Simulation summary

Task: estimate the DFT (PBEsol) result for the band of the bend of CH bonded to two C and Hf (mixed with the C-C stretch of CH bonded to two C and Hf; the highest in wavenumber of 6 such; 2 modes per cell) at the reacting site after the step O-H* + (O)2Hf(C5H5)(NMe2)* → (O)3Hf(C5H5)* + HNMe2 (earlier: HfCp(NMe2)3 binds at O-H and loses NMe2 as HNMe2, then the grafted group loses NMe2 as HNMe2 to another O-H) on amorphous SiO2 with 4.1 OH/nm² (simulation cell of 1.5 nm²) (remark: such values missed their lab check in r2SCAN+rVV10; one small patch, and a learned potential made the glass; the product may have lower forms).
Answer: harmonic wavenumber (intensity-weighted mean) 1426 cm-1